Calculated properties

r2SCAN meta-GGA predicts that Ag2CuAl (P2/m) (remark: doubtful) has a total energy minus that of the Cm configuration in which 100% of pairs are unlike of 13.06 meV atom⁻¹.